Calculated properties

At the r2SCAN+rVV10 level, Li4In7AlGe4Sb4 (space group P3m1) shows an energy of formation of -0.23 eV per atom.
According to an index that was given by hand, Re2Al intermetallic (space group I4/mmm) (gap: HSE06) (remark: with an index that was given by hand) has a mask's difference in best focus between two pitches of 6.6 nm, a thickness for an optical density of 3 at 193 nm of 53 nm, a contrast of the mask's dense lines of 94.8 %, a film's refractive index n at 193 nm of 1.73 and a film's extinction coefficient k at 193 nm of 2.03.